First-principles data

When Si₃As₂P (Amm2) is calculated with r2SCAN meta-GGA, the density is 2.93 g/cm^3 and the cohesive energy is 3.98 eV/atom.

When Cu₂MnFeS₄ (I4̄) is calculated with r2SCAN meta-GGA, the average volume per atom is 18.5 Å3/atom.

When CuF3 (R-3c) is calculated with DFT (PBE), the ΔE_f is -1.35 eV/atom.

When double perovskite Sr₂NiIrO₆ (P2₁/c) is calculated with r2SCAN meta-GGA, the magnetic moment is 0.50 μ_B/atom.